Simulation summary

HSE06 on r²SCAN geometries predicts that an In atom (bonded to 6 O; 3.83 Å from the defect) (the lower in coupling of 2 such) at an O vacancy holding one H (charge +1; as H on metal; the missing O was bonded to 2 In and 1 Zn; nearest metals Zn at 1.9 Å, In at 2.2 Å, In at 2.6 Å, Zn at 2.7 Å and In at 3.3 Å) in amorphous indium zinc oxide with an atomic In:Zn ratio of 5:1 (remark: such values missed their lab check, which had only other elements; a learned potential made the glass; includes a lasting rearrangement of the glass; the sign means little, as η is near 1) has a nuclear quadrupole interaction constant C_Q(¹¹⁵In) of 127 MHz.
HSE06 on r²SCAN geometries predicts that an In atom (bonded to 5 O and 1 H; to 5 O without the defect; 2.12 Å from the defect) at an O vacancy holding one H (charge +1; as H on metal; the missing O was bonded to 3 In and 1 Zn; nearest metals In at 2.3 Å, In at 2.4 Å, In at 2.4 Å, Zn at 2.7 Å and In at 2.9 Å) in amorphous indium zinc oxide with an atomic In:Zn ratio of 2:1 (remark: such values missed their lab check, which had only other elements; a learned potential made the glass; the structure isn't a minimum in HSE06; includes a lasting rearrangement of the glass) has a nuclear quadrupole interaction constant C_Q(¹¹⁵In) of -187 MHz.
HSE06 on r²SCAN geometries predicts that an In atom (bonded to 4 O and 1 H; to 6 O without the defect; 1.82 Å from the defect) at an O vacancy with one H 3.4 Å away (charge -1; as H on metal; the missing O was bonded to 3 In and 1 Zn; the metals nearest to the vacant site are Ga at 1.6 Å, In at 1.7 Å, In at 2.4 Å, Zn at 3.0 Å and In at 3.6 Å) in a-InGaZnO (In:Ga:Zn = 2:1:1) (remark: such values missed their lab check, which had only other elements; a learned potential made the glass; metals trap two of the electrons, and in HSE06 such forms are almost never as stable as charge +1) has a nuclear quadrupole interaction constant C_Q(¹¹⁵In) of -149 MHz.
HSE06 on r²SCAN geometries gives an In atom (with a share of the trapped electrons; neighbours O at 2.25, 2.27, 2.31, 2.36 and 2.41 Å; nearest metal Zn at 3.03 Å; 1.91 Å from the defect) at an O vacancy (charge 0; the missing O was bonded to 3 In; nearest metals In at 1.9 Å, In at 2.0 Å, In at 2.6 Å, Ga at 2.7 Å and Ga at 3.2 Å) in amorphous In-Ga-Zn oxide (In:Ga:Zn = 2:1:3) (remark: such values missed their lab check, which had only other elements; a learned potential made the glass) a nuclear quadrupole interaction constant C_Q(¹¹⁵In) of 160 MHz and an EFG asymmetry parameter η of 0.54.
HSE06 on r²SCAN geometries predicts that an In atom (bonded to 5 O at 2.09 to 2.19 Å) in amorphous indium zinc oxide with an atomic In:Zn ratio of 1:1 (defect-free, quenched sample 6) (remark: such values missed their lab check, which had only other elements; a learned potential made the glass) has a nuclear quadrupole interaction constant C_Q(¹¹⁵In) of 342 MHz.
HSE06 on r²SCAN geometries gives an In atom (bonded to 4 O; 3.99 Å from the defect) at an O vacancy (charge +2; the missing O was bonded to 3 In and 1 Ga; nearest metals In at 2.3 Å, Ga at 2.4 Å, In at 2.5 Å, In at 3.2 Å and Ga at 3.5 Å) in amorphous indium gallium oxide with an atomic In:Ga ratio of 2:1 (remark: such values missed their lab check, which had only other elements; a learned potential made the glass) a nuclear quadrupole interaction constant C_Q(¹¹⁵In) of -218 MHz.
HSE06 on r²SCAN geometries predicts that an In atom (bonded to 5 O; 2.55 Å from the defect) at an O vacancy holding one H (charge -1; as H on metal; the missing O was bonded to 3 In and 1 Ga; nearest metals In at 1.6 Å, Ga at 1.7 Å, In at 2.4 Å, In at 2.4 Å and Ga at 3.6 Å) in amorphous indium gallium oxide with an atomic In:Ga ratio of 1:1 (remark: such values missed their lab check, which had only other elements; a learned potential made the glass; metals trap two of the electrons, and in HSE06 such forms are almost never as stable as charge +1) has a nuclear quadrupole interaction constant C_Q(¹¹⁵In) of -201 MHz.
HSE06 on r²SCAN geometries gives an In atom (bonded to 5 O at 2.11 to 2.19 Å) in amorphous indium zinc oxide with an atomic In:Zn ratio of 1:2 (defect-free, quenched sample 7) (remark: such values missed their lab check, which had only other elements; a learned potential made the glass) a nuclear quadrupole interaction constant C_Q(¹¹⁵In) of 177 MHz.
LAK on r²SCAN geometries predicts that an In atom (bonded to 5 O; 3.80 Å from the defect) at an O vacancy holding one H (charge -1; as H on metal; the missing O was bonded to 2 In and 2 Zn; nearest metals Zn at 1.8 Å, Zn at 1.9 Å, In at 2.1 Å, In at 2.6 Å and Zn at 3.7 Å) in a-InGaZnO (In:Ga:Zn = 3:1:1) (remark: such values missed their lab check, which had only other elements; a learned potential made the glass; it may ionize in a larger cell; metals trap two of the electrons, and in HSE06 such forms are almost never as stable as charge +1) has a nuclear quadrupole interaction constant C_Q(¹¹⁵In) of 116 MHz.
HSE06 on r²SCAN geometries predicts that an In atom (bonded to 4 O at 2.05 to 2.11 Å) in amorphous In-Ga-Zn oxide (In:Ga:Zn = 1:4:1) (defect-free, quenched sample 8) (remark: such values missed their lab check, which had only other elements; a learned potential made the glass) has a nuclear quadrupole interaction constant C_Q(¹¹⁵In) of 230 MHz.
r2SCAN meta-GGA gives an In atom (bonded to 6 O; 2.51 Å from the defect) at interstitial H (charge -1; as a hydroxyl; nearest metals In at 2.5 Å, In at 2.5 Å, Ga at 2.5 Å, Ga at 2.6 Å and In at 2.6 Å) in amorphous indium gallium oxide with an atomic In:Ga ratio of 1:2 (remark: such values missed their lab check, which had only other elements; a learned potential made the glass; metals trap two of the electrons, and in HSE06 such forms are almost never as stable as charge +1) a nuclear quadrupole interaction constant C_Q(¹¹⁵In) of 145 MHz and an EFG asymmetry parameter η of 0.69.
LAK on r²SCAN geometries predicts that an In atom (bonded to 5 O and 1 H; to 5 O without the defect; 1.99 Å from the defect) at an O vacancy holding one H (charge -1; as H on metal; the missing O was bonded to 3 In and 1 Zn; nearest metals In at 2.1 Å, In at 2.1 Å, Zn at 2.2 Å, In at 2.6 Å and Zn at 3.7 Å) in amorphous In-Ga-Zn oxide (In:Ga:Zn = 10:1:1) (remark: such values missed their lab check, which had only other elements; a learned potential made the glass; it may ionize in a larger cell; metals trap two of the electrons, and in HSE06 such forms are almost never as stable as charge +1) has a nuclear quadrupole interaction constant C_Q(¹¹⁵In) of -301 MHz.
HSE06 on r²SCAN geometries gives an In atom (bonded to 6 O at 2.15 to 2.24 Å) in amorphous In-Ga oxide (In:Ga = 3:1) (defect-free, quenched sample 6) (remark: such values missed their lab check, which had only other elements; a learned potential made the glass) a nuclear quadrupole interaction constant C_Q(¹¹⁵In) of 142 MHz.
LAK on r²SCAN geometries predicts that an In atom (neighbours O at 2.04, 2.07, 2.19, 2.19 and 2.30 Å; nearest metal In at 3.01 Å; 3.29 Å from the defect) at an O vacancy (charge +2; the missing O was bonded to 3 In; nearest metals In at 2.3 Å, In at 2.4 Å, In at 3.3 Å, In at 3.4 Å and In at 4.0 Å) in amorphous In2O3 (remark: such values missed their lab check, which had only other elements; a learned potential made the glass; includes a lasting rearrangement of the glass) has a nuclear quadrupole interaction constant C_Q(¹¹⁵In) of 284 MHz and an EFG asymmetry parameter η of 0.83.
LAK on r²SCAN geometries gives an In atom (bonded to 5 O; 3.76 Å from the defect) at an O vacancy (charge +2; the missing O was bonded to 3 In and 1 Ga; nearest metals In at 2.3 Å, In at 2.4 Å, Ga at 2.4 Å, In at 2.5 Å and Ga at 3.7 Å) in a-InGaZnO (In:Ga:Zn = 3:2:1) (remark: such values missed their lab check, which had only other elements; a learned potential made the glass) a nuclear quadrupole interaction constant C_Q(¹¹⁵In) of 230 MHz.
HSE06 on r²SCAN geometries predicts that an In atom (bonded to 6 O at 2.11 to 2.30 Å) in a-InGaZnO (In:Ga:Zn = 5:1:3) (defect-free, quenched sample 6) (remark: such values missed their lab check, which had only other elements; a learned potential made the glass) has a nuclear quadrupole interaction constant C_Q(¹¹⁵In) of 180 MHz.
HSE06 on r²SCAN geometries predicts that an In atom (with a share of the trapped electrons; neighbours O at 2.04, 2.10, 2.29 and 2.36 Å; nearest metal In at 2.66 Å; 2.27 Å from the defect) at an O vacancy (charge 0; the missing O was bonded to 3 In; nearest metals In at 1.5 Å, In at 2.3 Å, In at 2.8 Å, In at 3.8 Å and In at 3.9 Å) in amorphous In-Ga-Zn oxide (In:Ga:Zn = 4:1:1) (remark: such values missed their lab check, which had only other elements; a learned potential made the glass; includes a lasting rearrangement of the glass) has a nuclear quadrupole interaction constant C_Q(¹¹⁵In) of 272 MHz and an EFG asymmetry parameter η of 0.53.
r2SCAN meta-GGA gives an In atom (bonded to 5 O at 2.05 to 2.35 Å) in amorphous In-Ga-Zn oxide (In:Ga:Zn = 5:1:6) (defect-free, quenched sample 5) (remark: such values missed their lab check, which had only other elements; a learned potential made the glass) a nuclear quadrupole interaction constant C_Q(¹¹⁵In) of -225 MHz and an EFG asymmetry parameter η of 0.81.
LAK on r²SCAN geometries predicts that an In atom (bonded to 6 O; 2.44 Å from the defect) at an O vacancy (charge +2; the missing O was bonded to 4 In; nearest metals In at 2.3 Å, In at 2.4 Å, In at 2.4 Å, Zn at 2.8 Å and In at 3.3 Å) in a-InGaZnO (In:Ga:Zn = 1:1:2) (remark: such values missed their lab check, which had only other elements; a learned potential made the glass; includes a lasting rearrangement of the glass; the sign means little, as η is near 1) has a nuclear quadrupole interaction constant C_Q(¹¹⁵In) of -220 MHz.
r2SCAN meta-GGA predicts that an In atom (bonded to 6 O; to 5 O without the defect; 2.91 Å from the defect) at an O vacancy (charge +2; the missing O was bonded to 2 In and 1 Zn; nearest metals In at 2.3 Å, Zn at 2.6 Å, Zn at 2.8 Å, In at 2.9 Å and Zn at 3.2 Å) in amorphous In-Ga-Zn oxide (In:Ga:Zn = 2:1:2) (remark: such values missed their lab check, which had only other elements; a learned potential made the glass) has a nuclear quadrupole interaction constant C_Q(¹¹⁵In) of 338 MHz and an EFG asymmetry parameter η of 0.49.
r2SCAN meta-GGA gives an In atom (bonded to 6 O; 3.92 Å from the defect) (the lower in coupling of 2 such) at interstitial H (charge -1; as H on metal; nearest metals Zn at 1.7 Å, In at 1.9 Å, In at 2.2 Å, In at 2.8 Å and In at 3.2 Å) in a-InGaZnO (In:Ga:Zn = 3:1:2) (remark: such values missed their lab check, which had only other elements; a learned potential made the glass; usually not the lowest form at this charge) a nuclear quadrupole interaction constant C_Q(¹¹⁵In) of -294 MHz and an EFG asymmetry parameter η of 0.73.
HSE06 on r²SCAN geometries predicts that an In atom (bonded to 4 O; to 5 O without the defect; 2.39 Å from the defect) at an O vacancy with one H 2.9 Å away (charge -1; as H on metal; the missing O was bonded to 2 In and 2 Ga; the metals nearest to the vacant site are Zn at 0.9 Å, In at 2.2 Å, In at 2.4 Å, Ga at 2.6 Å and Zn at 3.4 Å) in a-InGaZnO (In:Ga:Zn = 2:3:1) (remark: such values missed their lab check, which had only other elements; a learned potential made the glass; metals trap two of the electrons, and in HSE06 such forms are almost never as stable as charge +1) has a nuclear quadrupole interaction constant C_Q(¹¹⁵In) of -134 MHz.
HSE06 on r²SCAN geometries predicts that an In atom (bonded to 5 O at 2.11 to 2.20 Å) in amorphous indium zinc oxide with an atomic In:Zn ratio of 1:3 (defect-free, quenched sample 6) (remark: such values missed their lab check, which had only other elements; a learned potential made the glass) has a nuclear quadrupole interaction constant C_Q(¹¹⁵In) of 179 MHz.